Computed values

At the r2SCAN level, CrPt₄Ni₃ in I4/mmm (uniaxially strained by -3.6% along [001]) shows a N(E) within ~0.2 eV of EF of 0.997 states/eV per atom, a spin polarisation of the electronic states near the Fermi level of -35.28 % and a maximum atom-resolved spin moment of 2.857 μB. According to OFR2, SnAu in Pm3̄m has a N(E) within ~0.2 eV of EF of 0.423 states/eV per atom, a mean Fermi velocity ⟨vF⟩ of 12.44 10⁵ m/s and a relative energy E_rel (reference: P63/mmc structure) of 195.3 meV atom⁻¹. At the PBEsol level, In₃PSb₂ in P4/mmm shows a N(E) within ~0.2 eV of EF of 0.525 states/eV per atom. At the r²SCAN+rVV10 level, V₃Mn₂Al in P4/mmm shows a N(E) within ~0.2 eV of EF of 0.802 states/eV per atom. At the HSE06 level, Cr₄CoRh in F4̄3m shows a N(E) within ~0.2 eV of EF of 0.389 states/eV per atom. At the LDA level, ZrNbC₂ in P6̄m2 (at 5 GPa) shows a N(E) within ~0.2 eV of EF of 0.476 states/eV per atom and a mean Fermi velocity ⟨vF⟩ of 4.695 10⁵ m/s. According to PBEsol, Co₄NiAl₃ in P4mm (+3.38% shear, axes [001] and [100]) has a N(E) within ~0.2 eV of EF of 0.592 states/eV per atom, a spin polarisation of the electronic states near the Fermi level of -26.31 %, a maximum atom-resolved spin moment of 1.757 μB, a strain energy per atom of 5.509 meV atom⁻¹ and a shear stress of 4.464 GPa. At the GAM level, Zr₄FeAl₂O in P3̄m1 (lattice parameters set to Ti₄FeAl₂O values) (remark: doubtful: it relaxed to a cell whose proportions differ from the given one's by over 8%) shows a N(E) within ~0.2 eV of EF of 0.777 states/eV per atom. According to LDA, Ti2NbAl5 in I4/mmm has a N(E) within ~0.2 eV of EF of 0.608 states/eV per atom. According to PBEsol, InAl₄NSb₄ in R3m has a N(E) within ~0.2 eV of EF of 0.147 states/eV per atom. At the r2SCAN level, TaW₄ in I4/m shows a N(E) within ~0.2 eV of EF of 0.346 states/eV per atom, a VRH shear modulus G of 137.2 GPa, a modulus of elasticity (Hill average) of 356.3 GPa, an elastic modulus C11 of 480.8 GPa, an elastic modulus C12 of 209.1 GPa and an elastic modulus C13 of 192.0 GPa. As measured, Ta0.2W0.8 (alloy, Im-3m) has a Young's modulus of 321 GPa (polycrystal, powder metallurgy, read from smoothed curve). At the PBEsol level, MoNi7 in Fm-3m (-1.5% biaxial strain in the (001) plane) (remark: doubtful: the average over energy may be far from the value at the Fermi level itself, and can even change the other way) shows a N(E) within ~0.2 eV of EF of 1.286 states/eV per atom. At the PBEsol level, YPd₅Al₄ in P4/mmm (uniaxially strained by -1.5% along [100]) shows a N(E) within ~0.2 eV of EF of 0.401 states/eV per atom. At the MS-B86bl level, D022-MgAl₃ shows a N(E) within ~0.2 eV of EF of 0.384 states/eV per atom and a mean Fermi velocity ⟨vF⟩ of 12.25 10⁵ m/s. According to rVV10+SOC, NbCoSe₂ in P4̄m2 has a N(E) within ~0.2 eV of EF of 0.749 states/eV per atom, a maximum atom-resolved spin moment of 0.653 μB and a maximum magnitude of the site-projected orbital moment of 0.025 μB. According to r²SCAN+SOC, W₃Ru₃AgAl in Pmm2 has a N(E) within ~0.2 eV of EF of 0.876 states/eV per atom. According to BEEF-vdW, Sc₄Pt₂PdCu in R3̄m has a N(E) within ~0.2 eV of EF of 0.674 states/eV per atom. At the r²SCAN+D3(BJ) level, Pt₂Te₃ in R3̄m shows a N(E) within ~0.2 eV of EF of 0.255 states/eV per atom. According to PBEsol, HfRh2Cu in P4/mmm has a N(E) within ~0.2 eV of EF of 0.869 states/eV per atom, a mean Fermi velocity ⟨vF⟩ of 2.915 10⁵ m/s, a VRH shear modulus G of 95.62 GPa, a modulus of elasticity (Hill average) of 250.2 GPa, an elastic modulus C11 of 310.3 GPa and an elastic modulus C12 of 150.3 GPa. According to HSE06, InS in Fm3̄m (at 1.5 GPa) has a N(E) within ~0.2 eV of EF of 0.413 states/eV per atom, a mean Fermi velocity ⟨vF⟩ of 9.038 10⁵ m/s and a ΔH relative to I4/mmm of 144.5 meV atom⁻¹. At the LDA level, MnPtGa₂ in P4/mmm (remark: not the ground state) shows a N(E) within ~0.2 eV of EF of 0.557 states/eV per atom, a mean Fermi velocity ⟨vF⟩ of 3.720 10⁵ m/s, a spin polarisation of the electronic states near the Fermi level of -41.38 % and a maximum atom-resolved spin moment of 2.277 μB. At the PBEsol level, MnAl in Pm3̄m shows a N(E) within ~0.2 eV of EF of 1.040 states/eV per atom, a mean Fermi velocity ⟨vF⟩ of 2.636 10⁵ m/s, a spin polarisation of the electronic states near the Fermi level of -82.18 % and a maximum atom-resolved spin moment of 1.822 μB. When MnAl (τ, P4/mmm) is measured, the ordered moment is 1.94 μB (for Mn). At the HISS level, V₂Au in C2/m (biaxially strained by +0.5% in the (100) plane) shows a N(E) within ~0.2 eV of EF of 0.508 states/eV per atom, a strain energy per atom of 0.560 meV atom⁻¹ and a ⟨σ∥⟩ (tension positive) of 1.371 GPa. At the r2SCAN level, LiCuN in Pmn2₁ shows a N(E) within ~0.2 eV of EF of 0.436 states/eV per atom. According to HISS, W₄Ag in I4/m has a N(E) within ~0.2 eV of EF of 0.473 states/eV per atom, a VRH shear modulus G of 94.73 GPa, a modulus of elasticity (Hill average) of 255.7 GPa, an elastic modulus C11 of 410.2 GPa, an elastic modulus C12 of 182.7 GPa and an elastic modulus C13 of 233.6 GPa. According to r²SCAN+rVV10, Ba₂TaO₄ in I4/mmm (uniaxially strained by +1.6% along [001]) has a N(E) within ~0.2 eV of EF of 0.308 states/eV per atom, a strain energy per atom of 2.360 meV atom⁻¹ and an axial stress under uniaxial loading (tensile positive) of 2.636 GPa. At the PBEsol level, AlB2-type ZrB2 in P6/mmm (-3% uniaxial strain along [1-100], other dimensions held) shows a N(E) within ~0.2 eV of EF of 0.099 states/eV per atom, a strain energy per atom of 17.59 meV atom⁻¹ and an axial stress under uniaxial loading (tensile positive) of -19.30 GPa. At the r2SCAN level, Hf₂IrRhCo₂Ga₂ in P4̄m2 shows a N(E) within ~0.2 eV of EF of 0.277 states/eV per atom, a spin polarisation of the electronic states near the Fermi level of 89.93 % and a maximum atom-resolved spin moment of 1.261 μB. At the LAK level, L12 TiRh₃ (+5.4% shear, axes [110] and [001]) shows a N(E) within ~0.2 eV of EF of 0.893 states/eV per atom, a mean Fermi velocity ⟨vF⟩ of 4.091 10⁵ m/s, a strain energy per atom of 20.83 meV atom⁻¹ and a shear stress of 8.476 GPa. At the LDA (VWN) level, LaPdCuCd in R3m shows a N(E) within ~0.2 eV of EF of 0.567 states/eV per atom and a mean Fermi velocity ⟨vF⟩ of 5.031 10⁵ m/s. At the HSE06 level, TaNi₃ in Pmmn shows a N(E) within ~0.2 eV of EF of 0.386 states/eV per atom. At the PBEsol level, MnFe₃PtNi₃ in Cm (+2.4% shear, axes [010] and [001]) (remark: not the ground state) shows a N(E) within ~0.2 eV of EF of 1.268 states/eV per atom, a spin polarisation of the electronic states near the Fermi level of 0.63 %, a maximum atom-resolved spin moment of 2.516 μB, a strain energy per atom of 2.027 meV atom⁻¹ and a shear stress of 2.365 GPa.